Crystal, Space group, System, Functional, Remark, Result
NaCl-type AlN with 12.5% Mg and 12.5% Sn substitution on the cation sublattice, -, "stress-free, one quasi-random Al36Mg6Sn6N48 cell", DFT-LDA, the same calculation in r2SCAN+rVV10 missed its lab check, energy relative to the wurtzite-type (B4) structure 205.0 meV per formula unit
Cd(C2H3N3)(H2O)5²⁺ (aq), -, "octahedral, singlet, ligand bound by 1 ring N, protonated at ring N; ligand, in any protonation state: 1,2,4-triazole", ωB97M-V/SMD//B3LYP-D4 with 12 explicit outer waters, -, total IAO charge of the explicit outer hydration shell 0.54 e
the reaction N2H4* → NH2NH* + H* on Ru(0001) precovered with 1.9 (Cp) per nm², -, 1.59 nm² cell, RPBE//rev-vdW-DF2, -, "E_TS − E_IS, with the adsorbed reactant as initial state 0.74 eV; reverse activation barrier from the separately adsorbed products 1.51 eV"
amorphous phase of In-Ga-Zn-O with 2:2:1 cation stoichiometry, -, "In atom (bonded to 6 O; 3.12 Å from the defect) at interstitial H (charge -1; as H on metal; nearest metals In at 1.9 Å, In at 2.0 Å, In at 2.8 Å, In at 3.1 Å and In at 3.4 Å)", r²SCAN, "such values missed their lab check, which had only other elements; a learned potential made the glass; usually not the lowest form at this charge; the sign means little, as η is near 1", quadrupole coupling constant C_Q of ¹¹⁵In -150 MHz; η_Q 0.97
clean Cu(111) surface, -, "reaction SiH3(NSi2H6) → SiH3* + NSi2H6*, 0.88 nm² cell, gas at 10 Pa", transition-state theory on r²SCAN+rVV10, "this method missed its lab check on sticking probabilities; the product can fall back, so it assumes a further step that takes 1 s; with estimated vibrations", "common logarithm of the net per-site reaction rate in s⁻¹ at 150 °C, competition from other reactions ignored -5.4; common logarithm of the net per-site reaction rate in s⁻¹ at 250 °C, competition from other reactions ignored -5.9; common logarithm of the net per-site reaction rate in s⁻¹ at 350 °C, competition from other reactions ignored -7.4; common logarithm of the net per-site reaction rate in s⁻¹ at 450 °C, competition from other reactions ignored -8.4"
hafnon (HfSiO4), -, "missing O atom (v_O), charge 0", r²SCAN, the vacancy's electrons may be shared out unevenly, Bader charge on a single Si atom at 1.4 Å from the defect centre 1.89 e; Bader charge on a single Hf atom at 2.1 Å from the defect centre 2.64 e; Bader charge on a single Hf atom at 2.3 Å from the defect centre 2.66 e; O Bader charge averaged over 2 atoms located 2.4 Å from the center of the defect -1.49 e; O Bader charge averaged over 2 atoms located 2.7 Å from the center of the defect -1.47 e; O Bader charge averaged over 4 atoms located 2.8 Å from the center of the defect -1.49 e
abstraction SiH2(CH3)2(g) + Br(g) → SiH(CH3)2(g) + HBr(g), -, -, collision-limit rate theory on ωB97M-V//ωB97X-D3(BJ), "no saddle was found, and the real rate may be far lower", log10 of an upper limit on the reaction probability per collision at 100 °C in the high-pressure limit -3.4; log10 of an upper limit on the reaction probability per collision at 200 °C in the high-pressure limit -2.3; log10 of an upper limit on the reaction probability per collision at 300 °C in the high-pressure limit -1.6; log10 of an upper limit on the reaction probability per collision at 400 °C in the high-pressure limit -1.1
"P42/nmc-phase Hf0.5Zr0.5O2 whose cation sites are 12.5% La and whose O sites are 3.12% vacant, the vacancies compensating the dopant", -, "clamped to the polar phase's (111) plane at +2% biaxial strain, in its own lowest orientation, one quasi-random Hf14Zr14La4O62 cell", r²SCAN+rVV10, "the tetragonal cell is distorted, and is tetragonal only on average", average QTAIM atomic charge of La 2.16 e; average QTAIM atomic charge of Hf 2.73 e; average QTAIM atomic charge of Zr 2.68 e; average QTAIM atomic charge of O -1.36 e
regular Zn-O bond near the a-HfO2/a-In3GaZn2O8 interface, -, "0.9 Å into the amorphous HfO2 from interface 1, total charge 0, reaction: among the atoms of Zn-O + HF, a step that breaks O-H and Hf-O and forms Zn-O, O-Hf and O-H", RPBE, "one path at one site in one model; a more direct path may be much lower; more than one step, with one saddle converged; not checked against measurements", "TS energy referenced to the separated reactants, neutral site and gas-phase HF 0.98 eV"
wurtzite AlN with 12.5% Be and 12.5% Si on the cation sublattice, -, "stress-free, one quasi-random Al36Be6Si6N48 cell, single domain", HSE, the same calculation in r2SCAN+rVV10 missed its lab check, "33 component of the piezoelectric strain tensor d 4.5 pm/V; 31 component of the piezoelectric strain tensor d -1.8 pm/V; 15 component of the piezoelectric strain tensor d -2.1 pm/V; thin-film piezoelectric coefficient d33,f along c, substrate-clamped 3.43 pm/V"
substoichiometric polar Pca2_1 HfO2 with uncompensated oxygen vacancies occupying 1.56% of the O sublattice, -, "(001) film at 0% biaxial strain, Hf32O63 cell, single domain, axis 1 the long one and 3 along the polarization as counted from fluorite", GGA-PBEsol, not checked against measurements, stiffness coefficient C44 91 GPa; stiffness coefficient C55 93 GPa; stiffness coefficient C66 134 GPa
diffusion of the interstitial N along the Σ3 (112)[1-10] symmetric tilt grain boundary in CsCl-type NiAl, -, -, RPBE, not checked against measurements, energy of the defect at the boundary minus that of the same defect in bulk NiAl -0.61 eV
F-covered Pt(111) (0.9 F atoms per nm² on the terrace), -, "etch step *PtF4 + *F → PtF5(g) (the Pt is an adatom, and takes F from the terrace), 1.07 nm² cell", transition-state theory on rev-vdW-DF2//r²SCAN+rVV10, not checked against measurements; its electronic state is in doubt; the products lie above the transition state, "log10 of the rate constant of crossing the barrier in s⁻¹ from the start of the path, 25 °C -2.6; log10 of the rate constant of crossing the barrier in s⁻¹ from the start of the path, 250 °C 3.8; log10 of the rate constant of crossing the barrier in s⁻¹ from the start of the path, 600 °C 7.1"
"free-standing HfO2 slab (parent phase: polar orthorhombic Pca21, orientation: (001), cation layers: 6)", -, "polar axis c, with 2 HCl taken up on each face per 26 Å² cell, faces named by its polarization as cut", r²SCAN+rVV10, "not checked against measurements; the film left that phase as it relaxed, and what it became depends on the search; sensitive to the arrangement of H; the k-mesh can miss a band edge", ionisation energy of the positively polarised face 7.98 eV; ionization energy of the negative polar surface 7.99 eV; electron affinity of the positive polar surface 3.88 eV; electron affinity χ of the negatively poled surface 3.89 eV; calculated band gap E_g (counting any surface states) 4.1 eV
COH(a) → OH(a) + C(a) on the rhodium (111) surface, -, -, harmonic transition-state theory on optB88-vdW//rev-vdW-DF2, the same calculation in rev-vdW-DF2 missed its lab check on barriers, log10 of the forward rate coefficient in s⁻¹ at 200 °C -5.1; log10 of the forward rate coefficient in s⁻¹ at 300 °C -2.1; log10 of the forward rate coefficient in s⁻¹ at 400 °C 0.1; log10 of the backward rate constant in site⁻¹ s⁻¹ at 300 °C and unit coverages 2.9
unsupported 4-cation-layer ZrO2 (110) slab cleaved from the monoclinic P21/c phase, -, bare, r²SCAN+rVV10, not checked against measurements, "distance between cation planes 1 and 2, counting inward from the surface (average of top and bottom faces) 1.188 Å; distance between cation planes 2 and 3, counting inward from the surface (average of top and bottom faces) 2.435 Å"
the gas-phase ion-pair formation e⁻ + [GaI3]2 → GaI3⁺ + GaI3⁻ + e⁻, -, -, r²SCAN-D4//ωB97X-D3(BJ), not checked against measurements, reaction threshold energy from thermochemistry at 0 K 7.65 eV
amorphous SiO2 with a surface Si-CH3 density of 4.1 nm⁻², -, "Zr atom (bonded to 4 Cl, and to 2 O of the surface) of intact adsorbed ZrCl4, coverage 0.69 per nm²", r²SCAN on r²SCAN+rVV10 geometries, "one small patch, and a learned potential made the glass; at best metastable, as a reacted form is lower", "atoms-in-molecules (AIM) charge on Zr in the ground state 2.42 e; Bader charge on Zr in the core-hole state, including the charge of the hole 2.37 e; increase in the adsorbate's Bader electron population with the core hole (an overestimate of the charge transfer) 0.15"
gaseous Cu(OAc)2, -, name: bis(acetato)copper, binary-encounter-Bethe (BEB) theory on Hartree-Fock orbitals with an ωB97M-V threshold, not checked against measurements; its ionization threshold is unsure; Hartree-Fock's electronic state may differ from DFT's, total ionization cross section at an incident electron energy of 70 eV 14.9 Å²; total ionization cross section at an incident electron energy of 100 eV 15.4 Å²; total ionization cross section at an incident electron energy of 200 eV 13.6 Å²; total ionization cross section at an incident electron energy of 500 eV 8.75 Å²; total ionization cross section at an incident electron energy of 1000 eV 5.54 Å²
HCOO on O-precovered Mo(110) (6.2 O/nm²), -, 1.12 nm² cell, optB88-vdW//rev-vdW-DF2, the same calculation in rev-vdW-DF2 missed its lab check on clean surfaces, "formation energy referenced to gas-phase H2O, CH4 and H2 0.04 eV; E_ads − E_ads(clean surface), positive if weaker 0.30 eV"
gaseous Al(EtCp), -, name: (ethylcyclopentadienyl)aluminium, binary-encounter-Bethe (BEB) theory on Hartree-Fock orbitals with an ωB97M-V threshold, not checked against measurements, total ionization cross section at an incident electron energy of 8 eV 0.0688 Å²; total ionization cross section at an incident electron energy of 10 eV 1.21 Å²; total ionization cross section at an incident electron energy of 12 eV 2.68 Å²; total ionization cross section at an incident electron energy of 15 eV 4.70 Å²; total ionization cross section at an incident electron energy of 20 eV 8.68 Å²; total ionization cross section at an incident electron energy of 30 eV 14.3 Å²
gaseous FeCl(CO)3, -, name: tricarbonylchloroiron, ωB97X-D3(BJ), a ground state's spin is unsure, Hirshfeld spin population per carbonyl ligand (minimum value) -0.07; Hirshfeld spin pop. per CO ligand (max) -0.02
vapor-phase Co(CO)3(NO) splitting into neutral Co(CO)3 and NO fragments, -, -, B2GP-PLYP-D3(BJ)//ωB97X-D3(BJ), not checked against measurements; spin-contaminated, 0 K bond dissociation energy 1.85 eV
the reaction SiBr3Cl* → SiBr2Cl* + Br* on Si-terminated NbSi2(10-12), -, -, optB88-vdW//rev-vdW-DF2, not checked against measurements, Δ_rE for separately adsorbed species -1.35 eV
an adlayer of SiCl on Si-terminated MnP-type RhSi(011) (axes b < a < c), -, 1.58 nm² cell, rev-vdW-DF2, not checked against measurements; at best metastable in rev-vdW-DF2; lies above a mixture of thinner and denser layers in rev-vdW-DF2, "average formation energy per adsorbate at a coverage of 8.2 nm⁻², relative to gas-phase SiH4, HCl and H2 -1.48 eV; average formation energy per adsorbate at a coverage of 8.8 nm⁻², relative to gas-phase SiH4, HCl and H2 -1.41 eV"
AuTe2Cl, Cmcm, "r2SCAN structure, axes a < c < b", LAK, "without dispersion, so weakly bound layers or chains may lie too far apart; its Fermi surface is small, so slight doping could change this greatly", "product of bulk resistivity and electron mean free path for current along a, with constant mean free path 163 ×10⁻¹⁶ Ω m²; b-axis ρ₀λ figure of merit in the constant-mean-free-path approximation 4750 ×10⁻¹⁶ Ω m²; (ρ₀λ)_c, constant mean free path 221 ×10⁻¹⁶ Ω m²; resistivity times electron mean free path (same λ for all states, from the directional mean of the conductivity) 276 ×10⁻¹⁶ Ω m²"
4H-SiC, -, "Cu interstitial defect (Cu_i), 4H polytype, charge +1, no free-carrier scattering, averaged over directions", r²SCAN + T-matrix and Boltzmann transport, this method missed its lab check on dopants that give free carriers; the defect's scattering is probably a little low, "threshold defect concentration (10% decrease in lattice thermal conductivity κ_lat, 300 K) 2.1e+18 cm^-3; threshold defect concentration (50% decrease in lattice thermal conductivity κ_lat, 300 K) 6.3e+19 cm^-3"
S replacing Ni at the Σ5 (310) symmetric tilt boundary about [001] in fluorite-structured NiSi2, -, "substituting for Ni 2.0 Å from the boundary plane, one solute atom per 0.92 nm²", r²SCAN, not checked against measurements; the solute relaxes over 1 Å off that site, segregation energy from substitutional solution in the NiSi2 bulk (negative when the solute is bound) -0.68 eV
α-PbO2-type TiO2 with 1 Sb for Ti and 1 N for O in 8 formula units, -, "lowest arrangement found, stress-free, space group P1", r²SCAN+rVV10, not checked against measurements; the α-PbO2-type cell's phonons weren't tested, "smallest of the lattice parameters a, b and c 4.566 Å; middle value of the three lattice constants 4.928 Å; longest lattice parameter 5.528 Å; unit-cell volume per formula unit (V/Z) 31.10 Å^3; maximum displacement d_max from ideal sites 0.16 Å"
reaction NH* + O* → OH* + N* on Si-terminated C49-TiSi2(021) (axes a < c < b), -, -, harmonic transition-state theory on RPBE//rev-vdW-DF2, "the barrier may be too low, as DFT didn't follow the whole path", "log10(k_f/s⁻¹) at 200 °C, per site at unit coverages 2.6; log10(k_f/s⁻¹) at 300 °C, per site at unit coverages 4.4; log10(k_f/s⁻¹) at 400 °C, per site at unit coverages 5.7; log10 of the backward rate constant in site⁻¹ s⁻¹ at 300 °C and unit coverages 6.5"
bare TiN(100), -, "surface Ti atom (bonded to 5 N, and to Cl of the adsorbate; level with the adsorbate-free surface's top heavy atom) beside reacted SiMe3Cl (split into C3H9Si (on N and Ti) and Cl (on Ti)), coverage 0.86 per nm²", r²SCAN on r²SCAN+rVV10 geometries, other products may be lower, "atoms-in-molecules (AIM) charge on Ti in the ground state 1.91 e; Bader charge on Ti in the core-hole state, including the charge of the hole 1.53 e"
Al, Fm-3m, "free-standing 0.23 nm thick (111) film, 1 atomic layer, 300 K, current along [1-21]", PBEsol on rescaled r²SCAN geometries, not checked against measurements, ballistic conductance per unit width G/W 6.56 G₀/nm; ballistic conductance per unit area 2.19 ×10¹⁵ S/m²; (G_bal/A)/(G_bal/A)_bulk 1.46; electrical conductivity normalized to the bulk value for the same constant relaxation time 1.33